DFT results

GGA-PBE gives LaScSi (space group P4/nmm) a largest atomic moment of 0.28 μB, a magnetisation of 0.18 T, a size of the spin polarisation at Fermi level of 13 % and a lead of parallel spins over the best other order of 4 meV per magnetic atom.
HSE predicts that Mg2V2O7 (space group C2/m) has a calculated band gap of 4.00 eV.